Simulation summary

According to SCAN, In2Mg2O5 (No. 194) (remark: doubtful) has a direction-averaged hole mass m_h (harmonic mean) of 3.490 mₑ.
According to vdW-DF3-opt2, CuBaSO (No. 47) (ε_[001] = +1.5%, uniaxial) has a density of states N(E) averaged over approximately E_F ± 0.2 eV of 0.459 states/eV per atom, an average v_F of 4.011 10⁵ m/s, an E_strained − E_unstrained of 0.490 meV per atom and an axial stress under uniaxial loading (tensile positive) of 0.608 GPa.
At the HSE06+BSE level, ScO2 (No. 12) (-2.4% equibiaxial strain in (001)) shows an electron–hole binding energy of the lowest direct excitonic state of 0.774 eV, an E_X (lowest bright state) of 4.565 eV and a 589 nm refractive index with excitonic contributions included of 2.210.
According to GGA-PBEsol, wurtzite CdSe (No. 186) (+6.75% shear deformation between [11-20] and [0001]) has an E_strained − E_unstrained of 5.130 meV per atom and a shearing stress (τ) of 0.868 GPa.